Computed values

Crystal & Symmetry & System & Functional & Remark & Result \\
\hline
Mg-doped polar orthorhombic HfO$_2$ (Pca2₁) with Mg on 3.12% of cation sites and charge-compensating vacancies on 1.56% of O sites & - & (001) film at +3% biaxial strain, one quasi-random Hf31MgO63 cell, uniform polarization reversal with oxygen crossing the cation planes, through Pbcm & r²SCAN+rVV10 & - & mean displacement of the anion sublattice relative to the cation sublattice 0.767 angstrom; effective charge of an anion over its travel -2.08 e \\
a Ga dangling bond (backed by three N) near the interface of SiO2 on the polar faces of GaN & - & 0.7 Å into the GaN from interface 1, the Ga face, (0001), of GaN against SiO2, total charge 0, reaction: among the atoms of Ga• + HCl, a step that breaks O-H and forms Ga-Cl & LC-ωPBE & one path at one site in one model; a more direct path may be much lower; an end point may not be fully relaxed; no saddle lies above both ends; not checked against measurements & activation barrier in the forward direction 1.00 eV \\
hole-induced peroxide defect (self-trapped holes, net charge +2) in amorphous In-Ga-Zn oxide of atomic ratio In:Ga:Zn = 2:1:2 & - & on atoms within a few Å of an O site at the top of the valence band, originally bonded to Zn at 1.98 Å, In at 2.13 Å, In at 2.14 Å & HSE06 (relaxed in HSE06) & a learned potential made the glass; not checked against measurements, and a related check on crystals missed; one site in one model; includes a lasting rearrangement of the glass & effective correlation energy U -0.81 eV \\
interstitial C at the Si-terminated CoSi$_2$(111) ∥ N-terminated WC-prototype TaN(0001) coincidence interface & - & one solute atom per 0.86 nm², matched at 7:12 surface cells, rotated by 10.9°, TaN strained by -2.2% and -2.2% & PBEsol & the same calculation in r2SCAN missed its lab check; an idealized interface, with no sites tried inside the TaN; a lower structure may exist; the clean interface may be only metastable; a lower, rearranged form isn't counted; the conductor would break within itself first; the fracture surfaces are metastable & change in Griffith work of interfacial separation per solute atom (Rice-Wang, negative if embrittling), solute on the CoSi$_2$ fracture surface 1.83 eV \\
Mo(110) slab with a p(2×1) array of O adatoms in threefold-coordinated hollows (½ monolayer) & - & surface Mo atom (bonded to O and 10 Mo, and to N of the adsorbate; 1.2 Å below the adsorbate-free surface's top heavy atom) beside adsorbed atomic N, coverage 0.89 per nm² & PBEsol ΔSCF on r²SCAN+rVV10 geometries & - & Mo 3d5/2 core-level binding energy relative to E$_F$ (calibrated against one experimental peak) 228.11 eV; Mo 3d5/2 BE shift from the substrate signal 0.21 eV \\
aqueous conversion of [Zn(C4H4O6)(OH)(H2O)3]⁻ (distorted trigonal bipyramidal, singlet, ligand bound by 1 carboxyl O, protonated at alcohol O ×2) to [Zn(C4H4O6)(OH)(H2O)]⁻ (trigonal bipyramidal, singlet, ligand bound by 1 alcohol OH and 2 carboxyl O, protonated at alcohol O and coordinated alcohol O) & - & balanced by liquid water; ligand, in any protonation state: L-tartrate & ωB97M-V/SMD//B3LYP-D4 with no outer waters & not checked against measurements & ΔG° at 25 °C -20.6 kJ mol⁻¹ \\
wurtzite gallium mononitride & P6$_3$mc & Va$_\text{Ga}$-Al$_\text{Ga}$, charge 0, spin 3/2, about Cs symmetry, nucleus: Al with 4 N at 1.87 to 1.91 Å, part of the defect, 4.7 Å from the atom with the most spin & DD-PBE0 on HSE06 geometries & - & aluminum-27 nuclear quadrupole coupling eQV_zz/h 3.09 MHz; atomic spin population (Voronoi partitioning) 0.000 electrons \\
Si(111):H (1 H per top Si) & - & etch step H2O2(g) → H2O (near the surface, with no covalent bond to it) + O (on a further Si and a further H), with the surface's Si-H parted (the first reaction of H2O2 near the Si-Si back bond of (*Si)Si(OH)3; once the site has reacted with 2 H2O), 1.15 nm² cell & HSE06-D3(BJ)//r²SCAN+rVV10 with a ωB97M-V cluster correction & r2SCAN+rVV10 missed its lab check on barriers; another bond may react more easily & E$_a$ (from the adsorbed state) 1.42 eV; saddle-point energy relative to the separated-reactant asymptote 0.86 eV; reverse activation energy 5.75 eV \\
ceria (ceric oxide) & - & N$_\text{i}$ & r²SCAN with HSE06 band edges & a lower state may be missing; r2SCAN misplaces the host's 4f levels; the host's gap may be too narrow & (2+/3+) level relative to the valence band maximum 1.06 eV; (2+/3+) level's depth below the conduction band minimum 2.57 eV; (+/2+) level relative to the valence band maximum 1.63 eV; (+/2+) level's depth below the conduction band minimum 2.00 eV; (-/+) level relative to the valence band maximum 2.26 eV; (-/+) level's depth below the conduction band minimum 1.37 eV \\
Cu (111), bare & - & bis(cyclopentadienyl)dihydridomolybdenum adsorbed, 0.88 nm² cell & RPBE//r²SCAN+rVV10 & not checked against measurements & E$_{ads}$ of the molecule (negative = bound) 0.38 eV \\
bare W(110) & - & reaction Hf(MeCp)2Me(OMe) → Hf(MeCp)2(OMe)* + Me* (Hf(MeCp)2Me(OMe) = methoxo(methyl)bis(methylcyclopentadienyl)hafnium) at a full inhibitor layer of bis(dimethylamino)dimethylsilane (bound by SiMe2(NMe2)2 → SiC4H12N* + C2H6N*; 1.3 per nm²), 1.48 nm² cell, gas at 10 Pa & transition-state theory on optB88-vdW//r²SCAN+rVV10 & not checked against measurements; an unconfirmed saddle; the inhibitors move aside, over an unknown barrier; with estimated vibrations & log10[k(250 °C)/s⁻¹] for the adsorbed precursor state reacting -11.7 \\
alpha-quartz SiO2 & P3221 & N on O's site, net spin 2 μB at charge +1 and 1 μB at charge 0 & HISS & this method missed its lab check & (0/+) level relative to the valence band maximum 1.99 eV; (0/+) level's depth below the conduction band minimum 6.99 eV \\
clean Ge-terminated Si(001)-(2×1) & - & reaction Bi (adatom) + Ge (top layer) → Bi (top layer) + Ge (adatom) (an adatom's exchange into the top layer), 2.36 nm² cell & HSE06-D3(BJ)//r²SCAN+rVV10 & not checked against measurements & activation energy 0.84 eV; reverse activation energy 1.07 eV \\
Pca2_1 ZrO$_2$:Ge with 3.12% Ge on the cation sublattice and 3.12% uncompensated O vacancies on the O sublattice & - & stress-free, one quasi-random Zr31GeO62 cell, single domain, axis 1 the long one and 3 along the polarization as counted from fluorite & r2SCAN & not checked against measurements & piezoelectric tensor component d$_{33}$ -1.9 pm/V; piezoelectric tensor component d$_{31}$ -3.6 pm/V; piezoelectric tensor component d$_{32}$ -3.8 pm/V; piezoelectric tensor component d$_{15}$ -3.6 pm/V; piezoelectric tensor component d$_{24}$ 8.9 pm/V; piezoelectric strain coefficient d33,f of a laterally clamped film, along c -4.17 pm/V \\
gas-phase reaction AuMe3(NCMe) → AuMe3 + MeCN & - & NCMe: acetonitrile & PBE0-D3(BJ) & this method missed its lab check & bond dissociation enthalpy at 298 K 84.1 kJ mol⁻¹; reaction entropy at a temperature of 298 K and a pressure of 1 bar 135 J/(mol K) \\
Y-doped polar orthorhombic Hf$_{0.5}$Zr$_{0.5}$O$_2$ (Pca2₁) with Y on 6.25% of cation sites and charge-compensating vacancies on 1.56% of O sites & - & (001) film at +2% biaxial strain, one quasi-random Hf15Zr15Y2O63 cell, single domain, axis 1 the long one and 3 along the polarization as counted from fluorite & r²SCAN+rVV10 & not checked against measurements & stiffness tensor element c$_{44}$ 82 GPa; stiffness tensor element c$_{55}$ 65 GPa; stiffness tensor element c$_{66}$ 97 GPa \\